Simulation summary

Q: What does r²SCAN+rVV10 give for HgAsP (R3m)?
A: The E_form is 0.06 eV atom⁻¹.

Task: estimate the the study of adsorption in HSE06 (starting from r²SCAN's structures) result for the (10-10) surface of γ-MoC (P-6m2).
Answer: ΔE_H* (HSE06) -1.61 eV, ΔE_Cl* (HSE06) -2.38 eV and hydrogen adsorption energy minus chlorine adsorption energy with the HSE06 hybrid functional 0.77 eV

Task: estimate the r²SCAN+rVV10 result for BaCdSe2 (Pnma).
Answer: E_form -1.56 eV atom⁻¹

Q: What does r²SCAN+U+rVV10 give for Mg2GeO4 (Fd-3m)?
A: The E_form is -2.66 eV atom⁻¹.